| Compound | Space group | Method | r²SCAN bandgap including SOC [eV] |
|---|---|---|---|
| C15H21BrO | P2_1, #4 | r2SCAN+SOC | 4.19 |